Simulation summary

Crystal  Space group  System  Method  Remark  Result  experiment
W-Ru compound WRu$_3$  Pmm2  -  PBEsol  -  resistivity ρ at 300 K 15.6 μΩ-cm  -
ZnCd$_2$C$_3$N$_6$  C2/m  (010) plane strained biaxially by +1%  PBEsol  -  lowest zone-centre optic mode frequency (negative when imaginary) 84.65 1/cm; mean high-frequency relative permittivity 4.760; long-wavelength refractive index n$_∞$ averaged over polarisation directions 2.182  -
monoclinic AgCNS  -  +1.5% shear, axes [010] and [100]  PBEsol  -  ⟨d$_{NN}$⟩ 1.524 Å; minimum first-shell distance around Ag 2.098 Å; distance from silver to the furthest atom in its first coordination sphere 2.106 Å  -
ordered Cs$_{0.5}$Rb$_{0.5}$H  R3m  -  optB88-vdW  -  conduction-band effective mass 0.47 m₀  -
LaLu2F3At6  Cm  -  r2SCAN+D3(BJ)  -  lowest zone-centre optic mode frequency (negative when imaginary) 49.53 1/cm  -
hollandite titanium dioxide  -  -  DD-r2SCANH  -  calculated E$_g$^dir 4.806 eV  TiO2 (anatase, I41/amd): smallest direct gap 3.5 eV
BaAlGaB$_2$O$_7$  R3  -  HSE06  doubtful: it includes the strain energy of another functional's geometry  ΔH$_{mix}$ relative to BaGa$_2$B$_2$O$_7$ (R32) and BaAl$_2$B$_2$O$_7$ (R32) -1.820 meV/atom  -
Ca$_2$La$_4$Sn$_2$CN  I4/mmm  -  HISS  -  electronic DOS in a window of about ±0.2 eV centered on the Fermi energy 0.254 states/eV per atom  -
cinnabar (HgS)  P3221  +0.75% uniaxial strain along [0001]  rev-vdW-DF2  -  total energy per atom referenced to zero strain 0.144 meV/atom; stress along the uniaxial loading direction (positive for tension) 0.279 GPa  -
LiCuHgPbTe$_4$  I$\bar{4}$  -  SOGGA  -  formation enthalpy -0.18 eV/atom  -
LiAl$_2$S$_3$I  Cm  -  r²SCAN  -  static ε$_r$ 6.4  -
Pb-Sn compound PbSn  Pmna  -  r2SCAN+rVV10  -  mean atomic volume 37.9 Å3/atom  -